Calculated properties

vdW-DF3-opt1 predicts that Sc$_2$HfO in No. 194 has an electronic density of states near the Fermi level (within about 0.2 eV) of 0.783 states/eV per atom.
PBEsol predicts that Ti$_4$AsSiN$_2$ in No. 187 has a heat of formation of -1.38 eV/atom.